Calculated properties

| Formula | Method | Change in enthalpy on reaction, ΔH, at 298 K [eV] |
|---|---|---|
| reaction Mo(C6H6)(CO)3(g) + 3/2 (CH3)2NNH2(g) → Mo(s) + C6H6(g) + 3/2 HN(CH3)2(g) + 3/2 CO2(g) + 3/2 HCN(g) | CCSD(T) with measured sublimation enthalpies | -1.35 |